DFT results

HfZrNi2Si4 in Pm | DFT-PBEsol | E_f: -0.70 eV/atom
In3Al2As4Sb in R3m | PBE+D3 | E_f: -0.25 eV/atom
Pd5CuSn2 in Pmm2, no. 25 | DFT-r2SCAN (remark: doubtful: it includes the strain energy of another functional's geometry) | E_f: -0.44 eV/atom
AgAlO2 in P3m1 | DFT-PBEsol | E_f: -1.60 eV/atom
ReGa3 in P42/mnm, no. 136 | PET-OMat-S (machine-learned potential) | E_f: -0.09 eV/atom
PbAl2HfO6 in Imm2, no. 44 | DFT-PBE | E_f: -2.58 eV/atom
In3P2As in P3m1, no. 156 | DFT (LDA) | E_f: -0.21 eV/atom
Ti7NiSi8 in Pm, no. 6 | PET-OMat-S (machine-learned potential) | E_f: -0.65 eV/atom
KCaZrBiO6 in F-43m | RPBE (remark: doubtful: it includes the strain energy of another functional's geometry) | E_f: -1.96 eV/atom
Ga4AlN5 in I-4m2, no. 119 | DFT (LDA) | E_f: -0.99 eV/atom
CuO4I in I-42m | PBE+D3(BJ) (remark: doubtful) | E_f: -0.19 eV/atom
PtNiSi2 in Pmn21 | DFT-PBE | E_f: -0.58 eV/atom
Rb6Cr2O7 in P21/c, no. 14 | PBE+U | E_f: -1.89 eV/atom
HfNiSi4 in R-3m, no. 166 | DFT-r2SCAN (remark: doubtful: it includes the strain energy of another functional's geometry) | E_f: -0.34 eV/atom
ZrTiSi2 in Pmmn, no. 59 | DFT-PBE | E_f: -0.57 eV/atom
HfZrGe2O8 in C222 | DFT-PBE (remark: doubtful: it includes the strain energy of another functional's geometry) | E_f: -2.38 eV/atom